Computed values

Formula, Case, Functional, Remark, Energy of the solute at its most stable segregation site minus that on a substitutional site in bulk CuAl₂ [eV]
Ru_Cu substitutional defect at the Σ5 (310)[001] symmetric tilt GB in CuAl₂ (θ), area per solute atom of 0.91 nm², DFT-r2SCAN, not checked against measurements, -0.01